Within r2SCAN meta-GGA, the (110) surface of Hf2TaNi (P4/mmm) (11.0 Å film) is found to have an average nearest-neighbor distance ⟨d$_{NN}$⟩ of 2.690 angstrom, a distance between the top and bottom atomic planes of the slab of 8.839 angstrom and a minimum atomic pair distance r$_{min}$ of 2.591 angstrom.

Within r2SCAN meta-GGA, the (110) surface of BaSr$_{3}$Cu$_{2}$ intermetallic (C2/m) (film 12.5 angstroms in thickness) is found to have an average nearest-neighbor distance ⟨d$_{NN}$⟩ of 2.889 angstrom, a distance between the top and bottom atomic planes of the slab of 11.74 angstrom and a minimum atomic pair distance r$_{min}$ of 2.362 angstrom.

The (311) surface of VCo3 (Pm-3m) (5.2 Å film) was studied in DFT (PBEsol) (remark: doubtful), where its average nearest-neighbor distance ⟨d$_{NN}$⟩ equals 2.368 angstrom, its distance between the top and bottom atomic planes of the slab equals 4.041 angstrom and its minimum atomic pair distance r$_{min}$ equals 2.326 angstrom.

Within DFT (PBEsol), the (100) surface of SmRhO3 (Pnma) (8.6 Å film) is found to have an average nearest-neighbor distance ⟨d$_{NN}$⟩ of 2.044 angstrom, a distance between the top and bottom atomic planes of the slab of 7.676 angstrom and a minimum atomic pair distance r$_{min}$ of 1.935 angstrom.

The (101) surface of rubidium cobalt selenide RbCo$_{2}$Se$_{2}$ (I4/mmm) (film 7.4 angstroms in thickness) was studied in DFT (PBEsol), where its average nearest-neighbor distance ⟨d$_{NN}$⟩ equals 2.472 angstrom, its distance between the top and bottom atomic planes of the slab equals 6.357 angstrom and its minimum atomic pair distance r$_{min}$ equals 2.180 angstrom.

Within DFT (PBEsol), rutile RuO$_{2}$ (100) (film 4.5 angstroms in thickness) is found to have an average nearest-neighbor distance ⟨d$_{NN}$⟩ of 1.888 angstrom, a distance between the top and bottom atomic planes of the slab of 3.958 angstrom and a minimum atomic pair distance r$_{min}$ of 1.885 angstrom.

The (110) surface of Mg$_{2}$Rh$_{3}$In intermetallic (P4/mmm) (film 6.6 angstroms in thickness) was studied in r2SCAN meta-GGA, where its average nearest-neighbor distance ⟨d$_{NN}$⟩ equals 2.662 angstrom, its distance between the top and bottom atomic planes of the slab equals 4.811 angstrom and its minimum atomic pair distance r$_{min}$ equals 2.589 angstrom.

Within r2SCAN meta-GGA, the (010) surface of PtNi4CuAl4 (Amm2) (7.6 Å film) is found to have an average nearest-neighbor distance ⟨d$_{NN}$⟩ of 2.470 angstrom, a distance between the top and bottom atomic planes of the slab of 6.044 angstrom and a minimum atomic pair distance r$_{min}$ of 2.402 angstrom.

The (11-20) surface of InGeGaTe3 (P3m1) (6.3 Å film) was studied in DFT (PBEsol), where its average nearest-neighbor distance ⟨d$_{NN}$⟩ equals 2.758 angstrom, its distance between the top and bottom atomic planes of the slab equals 5.118 angstrom and its minimum atomic pair distance r$_{min}$ equals 2.534 angstrom.

The (100) surface of Y3Pd2 (P4/mbm) (3.8 Å film) was studied in r2SCAN meta-GGA, where its average nearest-neighbor distance ⟨d$_{NN}$⟩ equals 2.758 angstrom, its distance between the top and bottom atomic planes of the slab equals 2.704 angstrom and its minimum atomic pair distance r$_{min}$ equals 2.712 angstrom.

Within r2SCAN meta-GGA, the (110) surface of Y$_{2}$Cu$_{2}$Ga intermetallic (Cmmm) (film 3.9 angstroms in thickness) is found to have an average nearest-neighbor distance ⟨d$_{NN}$⟩ of 2.674 angstrom, a distance between the top and bottom atomic planes of the slab of 2.216 angstrom and a minimum atomic pair distance r$_{min}$ of 2.626 angstrom.

Within HSE06 hybrid DFT, the (010) surface of potassium mercury chloride K$_{2}$HgCl$_{4}$ (C2/m) (film 6.2 angstroms in thickness) is found to have an average nearest-neighbor distance ⟨d$_{NN}$⟩ of 2.687 angstrom, a distance between the top and bottom atomic planes of the slab of 5.154 angstrom and a minimum atomic pair distance r$_{min}$ of 2.371 angstrom.